Calculated properties

Calculations on Si: the Si(001) surface with 1 Cl, 1 P and 4 H added, structure 24314c with PBEsol yield an energy referenced to the starting point of -4.22 eV.
With PBEsol, we obtain for HfO2: polar orthorhombic HfO2 with 1 N added and 3 O removed, in charge state −1, structure 3f42eb an energy referenced to the starting point of 0.10 eV.
With PBEsol, we obtain for SiC: 4H-SiC with 1 C, 1 N and 1 O added, and 2 Si removed, structure 39e164 an energy referenced to the starting point of -0.16 eV.